With r2SCAN, we obtain for titanium on the cobalt site (Ti(Co)) in L21 Co2MnGe (on 1 of 16 sublattice sites) (remark: doubtful: it includes the strain energy of another functional's geometry) a substitutional energy of 0.73 eV.
With LDA, we obtain for neutral lithium in an interstitial position (Li(i)) in lead zirconium titanium oxide (Pb3Zr2TiO9) (space group P3m1) (30 atoms per supercell, pure elements as reference) (remark: doubtful: it includes the strain energy of another functional's geometry) a formation energy E_f of -0.26 eV.